First-principles data

- Ga2 Ni1 Y2 [No. 12]: r²SCAN L* 76, a* 0.00, yellowness (b*) 6, CIE 1976 a,b chroma 6
- Mo1 Ru1 V2 [No. 225]: r²SCAN modulus of rigidity 123 GPa, Young's modulus 319 GPa, ν 0.29, density 9.02 g/cm^3, bulk modulus (K) 259 GPa, universal anisotropy 0.48
- C1 Ni1 Ru2 Y1 [No. 123]: r²SCAN ⟨V_Bader⟩(Y) 13.0 Å3, ⟨V_Bader⟩(Ni) 12.4 Å3, ⟨V_Bader⟩(Ru) 17.0 Å3, ⟨V_Bader⟩(C) 8.5 Å3
- Fe9Ge [C2/m]: r²SCAN bulk modulus K 174 GPa